DFT results

| Compound | Space group | experiment | Method | Result |
|---|---|---|---|---|
| BeSiP2 | I-42d | - | Boltzmann equation in r2SCAN | share of the lattice thermal conductivity that is tunnelling between modes at 300 K by the Boltzmann equation in r2SCAN 0.40 %; ratio of the best direction's lattice thermal conductivity to the worst's at 300 K by the Boltzmann equation in r2SCAN 1.06; lattice thermal conductivity in its worst direction at 300 K by the Boltzmann equation in r2SCAN 124.00 W/(m K); mean width of the phonons, as a share of their frequency, at 300 K by the Boltzmann equation in r2SCAN 0.24 %; mean lattice thermal conductivity at 300 K by the Boltzmann equation in r2SCAN 126.34 W/(m K) |
| tetragonal LaVO4 | I41/amd | - | Boltzmann equation in r2SCAN | share of the lattice thermal conductivity that is tunnelling between modes at 300 K by the Boltzmann equation in r2SCAN 3.58 %; ratio of the best direction's lattice thermal conductivity to the worst's at 300 K by the Boltzmann equation in r2SCAN 1.41; lattice thermal conductivity in its worst direction at 300 K by the Boltzmann equation in r2SCAN 7.09 W/(m K); mean width of the phonons, as a share of their frequency, at 300 K by the Boltzmann equation in r2SCAN 1.84 %; mean lattice thermal conductivity at 300 K by the Boltzmann equation in r2SCAN 8.05 W/(m K) |
| Cu3PS4 | Pmn21 | - | Boltzmann equation in r2SCAN | share of the lattice thermal conductivity that is tunnelling between modes at 300 K by the Boltzmann equation in r2SCAN 3.37 %; ratio of the best direction's lattice thermal conductivity to the worst's at 300 K by the Boltzmann equation in r2SCAN 1.42; lattice thermal conductivity in its worst direction at 300 K by the Boltzmann equation in r2SCAN 4.22 W/(m K); mean width of the phonons, as a share of their frequency, at 300 K by the Boltzmann equation in r2SCAN 3.08 %; mean lattice thermal conductivity in r2SCAN at 300 K 4.86 W/(m K) |
| monoclinic HfO2 | P21/c | thermal conductivity = 1.14 W/(m K) (monoclinic) | Boltzmann equation in r2SCAN | share of the lattice thermal conductivity that is tunnelling between modes at 300 K by the Boltzmann equation in r2SCAN 2.87 %; ratio of the best direction's lattice thermal conductivity to the worst's at 300 K by the Boltzmann equation in r2SCAN 1.35; lattice thermal conductivity in its worst direction at 300 K by the Boltzmann equation in r2SCAN 10.30 W/(m K); mean width of the phonons, as a share of their frequency, at 300 K by the Boltzmann equation in r2SCAN 1.39 %; mean lattice thermal conductivity in r2SCAN at 300 K 12.3 W/(m K) |
| Ga2MoO6 | P42/mnm | - | Boltzmann equation in r2SCAN | share of the lattice thermal conductivity that is tunnelling between modes at 300 K by the Boltzmann equation in r2SCAN 21.28 %; ratio of the best direction's lattice thermal conductivity to the worst's at 300 K by the Boltzmann equation in r2SCAN 1.16; lattice thermal conductivity in its worst direction at 300 K by the Boltzmann equation in r2SCAN 4.21 W/(m K); mean width of the phonons, as a share of their frequency, at 300 K by the Boltzmann equation in r2SCAN 6.01 %; mean lattice thermal conductivity at 300 K by the Boltzmann equation in r2SCAN 4.67 W/(m K) |
| Si2Te | Cmcm | - | Boltzmann equation in r2SCAN+rVV10 | share of the lattice thermal conductivity that is tunnelling between modes at 300 K by the Boltzmann equation in r2SCAN 0.37 %; mean width of the phonons, as a share of their frequency, in r2SCAN with dispersion forces at 300 K 0.8 % |
| trirutile-type MgTa2O6 | - | - | Boltzmann equation in r2SCAN | share of the lattice thermal conductivity that is tunnelling between modes at 300 K by the Boltzmann equation in r2SCAN 8.10 %; ratio of the lattice thermal conductivity in r2SCAN at 300 K in the best direction to that in the worst 1.13; lattice thermal conductivity in r2SCAN at 300 K in the worst direction 6.26 W/(m K); mean width of the phonons, as a share of their frequency, in r2SCAN at 300 K 3.1 %; mean lattice thermal conductivity at 300 K by the Boltzmann equation in r2SCAN 6.78 W/(m K) |
| Cd2ZrO4 | P4322 | - | Boltzmann equation in r2SCAN | share of the lattice thermal conductivity that is tunnelling between modes at 300 K by the Boltzmann equation in r2SCAN 8.48 %; ratio of the best direction's lattice thermal conductivity to the worst's at 300 K by the Boltzmann equation in r2SCAN 1.09; lattice thermal conductivity in its worst direction at 300 K by the Boltzmann equation in r2SCAN 5.13 W/(m K); mean width of the phonons, as a share of their frequency, at 300 K by the Boltzmann equation in r2SCAN 3.14 %; mean lattice thermal conductivity in r2SCAN at 300 K 5.27 W/(m K) |
| Sr3(BO3)2 | R-3c | - | Boltzmann equation in r2SCAN | share of the lattice thermal conductivity that is tunnelling between modes at 300 K by the Boltzmann equation in r2SCAN 35.00 %; ratio of the best direction's lattice thermal conductivity to the worst's at 300 K by the Boltzmann equation in r2SCAN 1.13; lattice thermal conductivity in its worst direction at 300 K by the Boltzmann equation in r2SCAN 1.25 W/(m K); mean width of the phonons, as a share of their frequency, at 300 K by the Boltzmann equation in r2SCAN 4.50 %; mean lattice thermal conductivity in r2SCAN at 300 K 1.36 W/(m K) |
| Al2Sn4O11 | P-1 | - | Boltzmann equation in r2SCAN+rVV10 | share of the lattice thermal conductivity that is tunnelling between modes at 300 K by the Boltzmann equation in r2SCAN 2.00 %; ratio of the best direction's lattice thermal conductivity to the worst's at 300 K by the Boltzmann equation in r2SCAN 1.51; lattice thermal conductivity in its worst direction at 300 K by the Boltzmann equation in r2SCAN 10.96 W/(m K); mean width of the phonons, as a share of their frequency, at 300 K by the Boltzmann equation in r2SCAN 0.90 %; mean lattice thermal conductivity in r2SCAN with dispersion forces at 300 K 14.17 W/(m K) |
| Cu3TaTeSe2S | Cm | - | Boltzmann equation in r2SCAN+rVV10 | share of the lattice thermal conductivity that is tunnelling between modes at 300 K by the Boltzmann equation in r2SCAN 1.04 %; ratio of the best direction's lattice thermal conductivity to the worst's at 300 K by the Boltzmann equation in r2SCAN 1.13; lattice thermal conductivity in its worst direction at 300 K by the Boltzmann equation in r2SCAN 4.77 W/(m K); mean width of the phonons, as a share of their frequency, at 300 K by the Boltzmann equation in r2SCAN 1.77 %; mean lattice thermal conductivity in r2SCAN with dispersion forces at 300 K 5.11 W/(m K) |
| ZrGeO4 | I41/a | - | Boltzmann equation in r2SCAN | share of the lattice thermal conductivity that is tunnelling between modes at 300 K by the Boltzmann equation in r2SCAN 2.93 %; ratio of the best direction's lattice thermal conductivity to the worst's at 300 K by the Boltzmann equation in r2SCAN 1.59; lattice thermal conductivity in its worst direction at 300 K by the Boltzmann equation in r2SCAN 9.52 W/(m K); mean width of the phonons, as a share of their frequency, at 300 K by the Boltzmann equation in r2SCAN 1.10 %; mean lattice thermal conductivity at 300 K by the Boltzmann equation in r2SCAN 13.27 W/(m K) |
| Bi3InS6 | R3m | - | Boltzmann equation in r2SCAN+rVV10 | share of the lattice thermal conductivity that is tunnelling between modes at 300 K by the Boltzmann equation in r2SCAN 18.68 %; mean width of the phonons, as a share of their frequency, at 300 K by the Boltzmann equation in r2SCAN 5.92 %; mean lattice thermal conductivity at 300 K by the Boltzmann equation in r2SCAN 1.37 W/(m K) |
| rutile SnO2 | P42/mnm | thermal conductivity = 0.311 W/(cm K) (ceramic, 315 K, 98 wt% SnO2, bulk density 6.5 g/cm3) | Boltzmann equation in r2SCAN | share of the lattice thermal conductivity that is tunnelling between modes at 300 K by the Boltzmann equation in r2SCAN 0.33 %; ratio of the lattice thermal conductivity in r2SCAN at 300 K in the best direction to that in the worst 1.53; lattice thermal conductivity in r2SCAN at 300 K in the worst direction 39.24 W/(m K); mean width of the phonons, as a share of their frequency, in r2SCAN at 300 K 0.7 %; mean lattice thermal conductivity at 300 K by the Boltzmann equation in r2SCAN 46.12 W/(m K) |
| Ga2Te2S | Cc | - | Boltzmann equation in r2SCAN+rVV10 | share of the lattice thermal conductivity that is tunnelling between modes at 300 K by the Boltzmann equation in r2SCAN 1.27 %; ratio of the best direction's lattice thermal conductivity to the worst's at 300 K by the Boltzmann equation in r2SCAN 1.57; lattice thermal conductivity in its worst direction at 300 K by the Boltzmann equation in r2SCAN 3.78 W/(m K); mean width of the phonons, as a share of their frequency, at 300 K by the Boltzmann equation in r2SCAN 1.03 %; mean lattice thermal conductivity at 300 K by the Boltzmann equation in r2SCAN 4.74 W/(m K) |
| Cd2GeSiP4 | I-4 | - | Boltzmann equation in r2SCAN | share of the lattice thermal conductivity that is tunnelling between modes at 300 K by the Boltzmann equation in r2SCAN 0.43 %; ratio of the lattice thermal conductivity in r2SCAN at 300 K in the best direction to that in the worst 1.08; lattice thermal conductivity in r2SCAN at 300 K in the worst direction 12.36 W/(m K); mean width of the phonons, as a share of their frequency, in r2SCAN at 300 K 0.9 %; mean lattice thermal conductivity at 300 K by the Boltzmann equation in r2SCAN 13.00 W/(m K) |
| AgZn2InS4 | I-42m | - | Boltzmann equation in r2SCAN | share of the lattice thermal conductivity that is tunnelling between modes at 300 K by the Boltzmann equation in r2SCAN 2.73 %; ratio of the best direction's lattice thermal conductivity to the worst's at 300 K by the Boltzmann equation in r2SCAN 1.10; lattice thermal conductivity in its worst direction at 300 K by the Boltzmann equation in r2SCAN 3.54 W/(m K); mean width of the phonons, as a share of their frequency, at 300 K by the Boltzmann equation in r2SCAN 1.43 %; mean lattice thermal conductivity at 300 K by the Boltzmann equation in r2SCAN 3.76 W/(m K) |
| CaSnO3 | Pnma | thermal conductivity = 0.03 W/(cm K) (337.4 K, specimen density 5.08 g/cm3, 0.57% water absorption, second run) | Boltzmann equation in r2SCAN | share of the lattice thermal conductivity that is tunnelling between modes at 300 K by the Boltzmann equation in r2SCAN 7.85 %; ratio of the best direction's lattice thermal conductivity to the worst's at 300 K by the Boltzmann equation in r2SCAN 1.07; lattice thermal conductivity in r2SCAN at 300 K in the worst direction 6.59 W/(m K); mean width of the phonons, as a share of their frequency, at 300 K by the Boltzmann equation in r2SCAN 1.96 %; mean lattice thermal conductivity at 300 K by the Boltzmann equation in r2SCAN 6.84 W/(m K) |
| Ca5Ge3F | I4/mcm | - | Boltzmann equation in r2SCAN | share of the lattice thermal conductivity that is tunnelling between modes at 300 K by the Boltzmann equation in r2SCAN 11.38 %; mean width of the phonons, as a share of their frequency, in r2SCAN at 300 K 2.7 % |
| In2AlN3 | Cmc21 | - | Boltzmann equation in r2SCAN | share of the lattice thermal conductivity that is tunnelling between modes at 300 K by the Boltzmann equation in r2SCAN 0.00 %; ratio of the best direction's lattice thermal conductivity to the worst's at 300 K by the Boltzmann equation in r2SCAN 1.17; lattice thermal conductivity in its worst direction at 300 K by the Boltzmann equation in r2SCAN 44.94 W/(m K); mean width of the phonons, as a share of their frequency, in r2SCAN at 300 K 0.4 %; mean lattice thermal conductivity in r2SCAN at 300 K 49.53 W/(m K) |
| SrZn2(AsO4)2 | P21/c | - | Boltzmann equation in r2SCAN | share of the lattice thermal conductivity that is tunnelling between modes at 300 K by the Boltzmann equation in r2SCAN 29.39 %; ratio of the best direction's lattice thermal conductivity to the worst's at 300 K by the Boltzmann equation in r2SCAN 1.51; mean width of the phonons, as a share of their frequency, at 300 K by the Boltzmann equation in r2SCAN 3.65 % |
| SrLu2O4 | Cmcm | - | Boltzmann equation in r2SCAN | share of the lattice thermal conductivity that is tunnelling between modes at 300 K by the Boltzmann equation in r2SCAN 3.70 %; ratio of the best direction's lattice thermal conductivity to the worst's at 300 K by the Boltzmann equation in r2SCAN 1.96; lattice thermal conductivity in its worst direction at 300 K by the Boltzmann equation in r2SCAN 6.34 W/(m K); mean width of the phonons, as a share of their frequency, at 300 K by the Boltzmann equation in r2SCAN 1.93 %; mean lattice thermal conductivity in r2SCAN at 300 K 8.91 W/(m K) |
| SrGeOSe2 | P212121 | - | Boltzmann equation in r2SCAN+rVV10 | share of the lattice thermal conductivity that is tunnelling between modes at 300 K by the Boltzmann equation in r2SCAN 17.65 %; ratio of the best direction's lattice thermal conductivity to the worst's at 300 K by the Boltzmann equation in r2SCAN 1.81; lattice thermal conductivity in its worst direction at 300 K by the Boltzmann equation in r2SCAN 0.69 W/(m K); mean width of the phonons, as a share of their frequency, at 300 K by the Boltzmann equation in r2SCAN 2.76 %; mean lattice thermal conductivity at 300 K by the Boltzmann equation in r2SCAN 0.90 W/(m K) |
| MgHgTe2 | R3m | - | Boltzmann equation in r2SCAN+rVV10 | share of the lattice thermal conductivity that is tunnelling between modes at 300 K by the Boltzmann equation in r2SCAN 5.48 %; ratio of the best direction's lattice thermal conductivity to the worst's at 300 K by the Boltzmann equation in r2SCAN 1.57; lattice thermal conductivity in r2SCAN with dispersion forces at 300 K in the worst direction 1.13 W/(m K); mean width of the phonons, as a share of their frequency, at 300 K by the Boltzmann equation in r2SCAN 5.80 %; mean lattice thermal conductivity at 300 K by the Boltzmann equation in r2SCAN 1.56 W/(m K) |